Simulation summary

Crystal; Space group; System; Method; Remark; Pair binding energy for Fermi level at the host's own trapped hole's level (energy cost of separating the pair) [eV]
monoclinic HfO2; P2_1/c, No. 14; H–Ca complex (H_i–Ca_Hf); DFT-HSE06; "the host may rearrange around Ca_Hf–H_i(+2); the host may rearrange around Ca_Hf(0)"; 0.37